{"formula": "SrCu2O2", "sg": "I41/amd", "case": "[110] axis strained uniaxially by -0.8%", "xc": "DFT-PBEsol", "lowest optical-branch frequency at the BZ center (negative for an imaginary mode) [cm-1]": 50.54, "orientationally averaged electronic relative permittivity εr,∞": 6.285, "directionally averaged long-wavelength refractive index": 2.507}
{"formula": "chalcopyrite MgSiN2", "case": "at a pressure of 5 GPa", "xc": "PET-MAD-S 1.6+D3(BJ) (machine-learned potential)", "lowest optical-branch frequency at the BZ center (negative for an imaginary mode) [cm-1]": 303.1, "average lattice thermal conductivity at 300 K [W/m·K]": 65.56, "κ_lat ⊥ c at 300 K [W/m·K]": 68.37, "phonon thermal conductivity along the c-axis at 300 K [W/m·K]": 59.95, "direction-averaged lattice contribution to the thermal conductivity at 300 K with every element isotopically pure [W/m·K]": 69.92, "measured": "MgSiN2 (Pna21) at ambient pressure: thermal conductivity 23 W/(m K) (ceramic, 300 K)"}
{"formula": "Co2AlSi", "sg": "Fm-3m", "case": "+0.8% biaxial strain in the (110) plane", "xc": "DFT (r2SCAN)", "lowest optical-branch frequency at the BZ center (negative for an imaginary mode) [cm-1]": 242.3}
{"formula": "BaSrCaFeO5", "sg": "Imm2", "case": "at a pressure of 8 GPa", "xc": "PET-OMat-S (machine-learned potential)", "lowest optical-branch frequency at the BZ center (negative for an imaginary mode) [cm-1]": 95.59}